Calculated properties

According to r2SCAN, YWSi (P4/nmm) (remark: the magnetic order is undecided) has a net magnetization of 0.12 Bohr magnetons per atom. At the r2SCAN level, PdHg₃ (Cmcm, No. 63) shows a net magnetization of 0.00 Bohr magnetons per atom. At the r2SCAN level, HfTiSiN₄ (P4₁22, No. 91) shows a net magnetization of 0.00 Bohr magnetons per atom. According to r2SCAN, WNi₂P₄ (P6̄m2, No. 187) has a net magnetization of 0.00 Bohr magnetons per atom. According to r2SCAN+rVV10, Pt₂Se₃ (R3̄m, No. 166) has a net magnetization of 0.00 Bohr magnetons per atom. At the HSE06+D3 level, Zn₃RuI₈ (P6₃mc, No. 186) shows a net magnetization of 0.00 Bohr magnetons per atom. At the r2SCAN level, MgCoS2 (I-42d) shows a net magnetization of 0.00 Bohr magnetons per atom. At the r2SCAN level, V₃Mo₂Re₄N₈ (Pmn2₁, No. 31) shows a net magnetization of 0.00 Bohr magnetons per atom.